Crystal & Symmetry & Case & Method & Remark & Result \\
\hline
orthorhombic Ga$_3$Al$_5$P$_8$ & Amm2 & point defect Si$_{\mathrm{Ga}}$ (site 2 of 2), 1 in 6 & PET-OMAD-S (machine-learned potential) & - & substitution energy 0.36 eV \\
Ga2Al3O8 & C2/m & (100) surface, 4.5 Å film & HSE06 & - & work function 7.02 eV \\
TiNbAu8 & P4/m & - & WC & doubtful: it includes the strain energy of another functional's geometry & energy of mixing from TiAu4 and NbAu4 in the I4/m structure 3.120 meV/atom \\
TaNb2WS8 & Imm2 & neutral Nb vacancy, 24-atom cell & r2SCAN+D3(BJ)-ATM & - & density of states within about 0.4 eV of the Fermi level 0.451 states/eV per atom \\
trigonal LiMnIrO$_6$ & P312 & (11-20) facet, 10.0 Å film & r2SCAN+rVV10 & - & electron affinity 6.74 eV \\
cubic Rb$_2$NbCl$_6$ & Fm-3m & - & HSE06 & - & density of states within about 0.4 eV of the Fermi level 0.799 states/eV per atom \\
tetragonal Au$_3$CuIn$_2$ & P4mm & point defect Pb$_{\mathrm{In}}$ (next to 6 Au and 4 Cu), 1 in 8 & MS-B86bl & doubtful: it includes the strain energy of another functional's geometry & substitution energy 0.78 eV \\
RuRhAl2 & P4/mmm & - & PBEsol & doubtful: it relaxed to a cell whose proportions differ from the given one's by over 8% & density of states within about 0.4 eV of the Fermi level 0.449 states/eV per atom; shear modulus (Hill average) 120.8 GPa; Young's modulus (Hill average) 305.4 GPa; elastic constant C11 364.8 GPa; elastic constant C12 142.0 GPa; elastic constant C13 139.2 GPa \\
Zr$_3$Se & - & film, in (110) orientation,, about 8 Å thick, with Hf for the outermost Zr & HSE06 & - & density of states within about 0.2 eV of the Fermi level 0.764 states/eV per atom \\
tetragonal Sr$_2$ScPd$_7$P$_3$ & I-4m2 & point defect Ba$_{\mathrm{Sr}}$, 1 in 4 & r²SCAN & - & substitution energy 0.51 eV \\
monoclinic Zr$_6$NbMoC$_8$ & C2/m & point defect V$_{\mathrm{Zr}}$ (q = 0) (site 2 of 3), 48-atom cell, from the pure elements & PET-MAD-S 1.6 (machine-learned potential) & - & formation energy 8.85 eV \\
Hf2VC3 & P-3m1 & (10-10) surface, 5.5 Å film & HSE06 & doubtful: it includes the strain energy of another functional's geometry & surface energy 3.19 J/m2 \\